DFT results

r2SCAN+D4 gives WOCl4 (space group I4, no. 79) a highest Γ-point phonon frequency including LO-TO splitting of 921 cm-1.
B3LYP gives ferroelectric NaNO2 an elastic tensor component C33 of 58.5 GPa, an elastic tensor component C44 of 12.5 GPa and an elastic tensor component C66 of 11.7 GPa.